Simulation summary

Within r2SCAN on r2SCAN+rVV10 geometries, a free-standing (0001) film of 7 cation layers cut from wurtzite (P63mc) AlN (2×2 cell, with 3 × (OH⁻ added on the positive face and H⁺ added on the negative face), doped with 1 In for Al per 33 Å² cell, dopants in the outermost cation layer at the polarization's positive face) (remark: the same calculation in r2SCAN+rVV10 missed its lab check) is found to have an E_seg of In from mid-film, negative = favorable of -1.278 eV per In.